Computed values

monoclinic FePt$_2$Pd$_6$ [C2/m, #12] by GGA-PBEsol → density of states within about 0.2 eV of the Fermi level 1.097 states/eV per atom, spin polarisation near the Fermi level -8.21 %, largest spin moment on one atom 3.338 μB